Computed values

HISS gives ZnSc<sub>2</sub>GdN [P4/mmm] a lowest zone-center optical phonon frequency (negative if imaginary) of 89.09 cm⁻¹.
r2SCAN+D3(BJ) gives C<sub>2</sub>Cl<sub>16</sub>Si<sub>6</sub> [P-1] (under 4.5 GPa) a lowest zone-center optical phonon frequency (negative if imaginary) of 42.64 cm⁻¹.
SevenNet-l3i5 (machine-learned potential) predicts that Cu2Al2GeO6 [C2/m] has a lowest zone-center optical phonon frequency (negative if imaginary) of 92.64 cm⁻¹.
PET-OMat-S (machine-learned potential) gives CuCoCl3I [P1] a lowest zone-center optical phonon frequency (negative if imaginary) of 38.90 cm⁻¹.
rVV10 predicts that C<sub>10</sub>H<sub>10</sub>Br<sub>2</sub>CdN<sub>6</sub>O<sub>2</sub> [P-1] has a lowest zone-center optical phonon frequency (negative if imaginary) of 21.06 cm⁻¹.
SevenNet-l3i5 (machine-learned potential) predicts that CrW<sub>3</sub>O<sub>12</sub> [I4mm] has a lowest zone-center optical phonon frequency (negative if imaginary) of -349.1 cm⁻¹.
PET-OMAD-S (machine-learned potential) predicts that Sn2NbVO8F2 [Cm] has a lowest zone-center optical phonon frequency (negative if imaginary) of -51.20 cm⁻¹.
PET-OMat-S (machine-learned potential) predicts that Sc<sub>5</sub>S<sub>6</sub> [C2/m] has a lowest zone-center optical phonon frequency (negative if imaginary) of 144.8 cm⁻¹.
optB88-vdW gives SnZr<sub>2</sub>Se<sub>6</sub> [P-31m] a lowest zone-center optical phonon frequency (negative if imaginary) of 28.02 cm⁻¹.
SevenNet-l3i5 (machine-learned potential) predicts that Fe<sub>6</sub>NbTi<sub>5</sub> [Immm] has a lowest zone-center optical phonon frequency (negative if imaginary) of 116.9 cm⁻¹.
HSE06+D3 predicts that CO<sub>2</sub> [P4<sub>2</sub>/mnm] (under 0.5 GPa) has a lowest zone-center optical phonon frequency (negative if imaginary) of 97.24 cm⁻¹.
GAM predicts that CuHfSiP [P4/nmm] has a lowest zone-center optical phonon frequency (negative if imaginary) of 116.2 cm⁻¹.